We ran r²SCAN on Co2Pt4AuCu in P4mm and found that its average volume per atom is 14 A^3/atom.
When BeZnSe2 in Pm, #6 is calculated with r²SCAN, the total-energy difference E − E(ordered Cm) is 7.473 meV per atom.
We ran PBEsol on Pb3CdTe4 in R-3m, #166 ((0001) biaxial strain, ε = +1.2%) and found that its calculated minimum direct energy gap is 0.628 eV.
When C6H2B2Cl2Se4 in P-1, #2 is calculated with rVV10, the average volume per atom is 19 A^3/atom.